Within PBEsol, trigonal LaNiO$_{6}$Br [P312] (parallel spins) is found to have an a of 5.046 Å, a c of 5.115 Å, a ρ of 5.498 g cm⁻³ and an average nearest-neighbor distance of 1.916 Å.
Within r²SCAN, La4Ni6Au2SiGe7 [I-42m] (+2% biaxial strain in the (001) plane) is found to have an a of 6.116 Å, a c of 19.42 Å, a ρ of 8.405 g cm⁻³, an average nearest-neighbor distance of 2.591 Å, a shortest Au–neighbor distance in the first coordination shell of 2.571 Å and a maximum first-shell Au–neighbour separation r$_{max}$ of 2.572 Å.
Fe5Co2Ni [I4/mmm] (+1% biaxial strain in the (001) plane) was studied in r²SCAN, where its a equals 5.740 Å, its c equals 5.629 Å, its ρ equals 8.161 g cm⁻³, its average nearest-neighbor distance equals 2.470 Å, its shortest Ni–neighbor distance in the first coordination shell equals 2.470 Å and its maximum first-shell Ni–neighbour separation r$_{max}$ equals 2.470 Å.
monoclinic Ba$_{5}$YC$_{6}$ [C2/m] (at 3 gigapascals) was studied in PBEsol, where its a equals 6.657 Å, its b-axis length equals 11.82 Å, its c equals 6.869 Å, its ρ equals 5.591 g cm⁻³, its average nearest-neighbor distance equals 2.550 Å and its shortest Ba–neighbor distance in the first coordination shell equals 2.708 Å.
Within PBE, Ni₉HoSi₂ [I4₁/amd] is found to have an a of 9.743 Å and a c of 6.142 Å.
Within r²SCAN, tetragonal FeCo$_{2}$Al$_{4}$ [I4/mmm] (remark: doubtful) is found to have an a of 5.638 Å, a c of 5.727 Å, a ρ of 5.138 g cm⁻³ and an average nearest-neighbor distance of 2.454 Å.
Within rev-vdW-DF2, orthorhombic vanadium(IV) oxyfluoride [Imm2] (parallel spins) is found to have an a of 3.028 Å, a b-axis length of 8.524 Å, a c of 3.737 Å, a ρ of 3.614 g cm⁻³ and an average nearest-neighbor distance of 1.801 Å. When VOF2 (phase not stated) is measured, the density is 3.396 g/cm³ (293 K, pycnometry).
Within PBEsol, rhombohedral Rb$_{2}$K$_{2}$CdP$_{2}$ [R-3m] is found to have an a of 5.808 Å, a c of 26.69 Å, a ρ of 2.705 g cm⁻³ and an average nearest-neighbor distance of 2.916 Å.